First-principles data

SnGe6Pb (Pm, monoclinic)
functional: DFT-PBE
E_form: 0.11 eV/atom

Al6N5P (P3m1, trigonal)
functional: PET-OMat-S (machine-learned potential)
E_form: -1.17 eV/atom